Simulation summary

Within PBE0-D3(BJ)/SMD//B3LYP-D4 with 12 explicit outer waters, the reaction [In(C2H8N2)2(H2O)2]³⁺ + C2H8N2 ⇌ [In(C2H8N2)3]³⁺ + 2 H2O in aqueous solution (ligand, in any protonation state: ethylenediamine) (remark: the same calculation in ωB97M-V/SMD missed its lab check; the method's mean absolute error on like measurements is 3.3 log units; a structure keeps a stray imaginary mode) is found to have a log K for binding at 25 °C of 7.3.
[Cr(H2O)6]3+ + I- = [CrI(H2O)5]2+ + H2O (aqueous) was studied in PBE0-D3(BJ)/SMD//B3LYP-D4 with no outer waters (remark: the same calculation in ωB97M-V/SMD missed its lab check; the method's mean absolute error on like measurements is 10.0 log units), where its log K for binding at 25 °C equals 5.1.
Within ωB97M-V/SMD//B3LYP-D4 with 12 explicit outer waters, the formation of [FeBr2(H2O)4]⁺ from [FeBr(H2O)5]²⁺ and Br⁻ in water with loss of H2O (remark: this method missed its lab check; the method's mean absolute error on like measurements is 2.5 log units) is found to have a log K for binding at 25 °C of -1.7 and a standard Gibbs free energy of reaction at 25 °C of 9.8 kJ mol⁻¹.